Calculated properties

## the Σ11 (113)[1-10] symmetric tilt grain boundary in rock-salt MgO
DFT (r2SCAN) results
nearest-neighbor Mg-Mg distance: 2.61 angstrom
minimum Mg–O interatomic distance: 1.98 angstrom
nearest-neighbor O-O distance: 2.68 angstrom